DFT results

## InGaZnO<sub>4</sub> in a low-density amorphous state at 4.75 g/cm³, O atom (bonded to 2 In and 1 Ga; 3.90 Å from the defect) (the lower in coupling of 2 such) at interstitial H (charge -1; as H on metal; nearest metals Ga at 1.5 Å, In at 3.0 Å, Ga at 3.2 Å, Ga at 3.4 Å and Ga at 3.5 Å)
HSE06 on r2SCAN geometries results
remark: such values missed their lab check; a learned potential made the glass; usually not the lowest form at this charge
¹⁷O quadrupolar coupling constant C_Q: -4.03 MHz